DFT results

Task: estimate the TASK on r²SCAN geometries result for Zr-doped In2O3 (Ia-3, 9.5×10²⁰ cm⁻³, 3.12% of In sites substituted) (periodically repeated neutral dopants, site with 6 O neighbors and point symmetry 2, r2SCAN lattice constants of the pristine host, no SOC) (remark: the same calculation in HSE06 missed its lab check; another form is close in energy, and other methods may prefer it).
Answer: Moss–Burstein shift from rigid-band filling of the pure host to the same electron concentration 1.128 eV, rigid-band electron optical effective mass of the undoped host at equal carrier density 0.397 m0 and unscreened Drude plasma frequency of the pure host with equivalent rigid-band electron doping 1.82 eV